DFT results

PdNiSi₂ (Pmc2₁)
functional: LDA
remark: doubtful: it includes the strain energy of another functional's geometry
ΔH_f: -0.59 eV atom⁻¹

Li₂HOCl (Pnma)
functional: PBE0
computed bandgap: 7.71 eV

Mg4TiSiO8 (P3m1)
functional: SevenNet-l3i5 (machine-learned potential)
compression modulus: 105 GPa

P, freestanding sheet, uniaxial ε = +1.6% along the shortest lattice translation
functional: PW91
computed smallest direct gap: 0.727 eV

AuSbSn2 (P-3m1)
functional: PET-OMat-S (machine-learned potential)
remark: without LO-TO splitting
maximum zone-center phonon frequency (no LO-TO splitting): 107 1/cm

HfZrNi₆ (P-6m2)
functional: PW91
computed bandgap: 0.00 eV

TaSiC₂ (P6₃mc), pressure: 3 GPa
functional: PBE
DOS at E_F: 0.365 states/eV per atom

SnSi₃C₄ (P-43m), [111] axis strained uniaxially by -3.6%
functional: HSE06@PBE
computed bandgap: 2.27 eV

Hf₅ZrN₆ (P2/m), under biaxial strain of -1% in the (001) plane
functional: PET-OMat-S (machine-learned potential)
average volume per atom: 11.6 Å^3/atom

SnGeO₄ (I-4m2), [001] axis strained uniaxially by +2.4%
functional: PBE+D3(BJ)
ΔE vs. the undeformed cell: 2.963 meV/atom
uniaxial stress σ (positive in tension): 3.045 GPa

ZrTaNb₂N₄ (Pmm2)
functional: PBE
density of states within about 0.2 eV of the Fermi energy: 0.339 states/eV per atom

MgPb (Pmma)
functional: r²SCAN
density of states within about 0.2 eV of the Fermi energy: 0.394 states/eV per atom
average electron speed at the Fermi level: 12.43 10⁵ m/s